First-principles data

r²SCAN predicts that ScZn4Al in C2/m has an absorption of a small sphere in water (400 to 700 nm) of 12 μm²/μm³ and an absorption of a small sphere in water (700 to 1350 nm) of 4.3 μm²/μm³. r²SCAN predicts that SrRuIn4 in Pmma has an absorption of a small sphere in water (400 to 700 nm) of 14 μm²/μm³ and an absorption of a small sphere in water (700 to 1350 nm) of 5.2 μm²/μm³. r²SCAN predicts that YSc4S4 in C2/m has an absorption of a small sphere in water (400 to 700 nm) of 42 μm²/μm³ and an absorption of a small sphere in water (700 to 1350 nm) of 5.0 μm²/μm³. r²SCAN+rVV10 predicts that BiSbTe2 in P3m1 has an absorption of a small sphere in water (400 to 700 nm) of 7.5 μm²/μm³ and an absorption of a small sphere in water (700 to 1350 nm) of 1.4 μm²/μm³.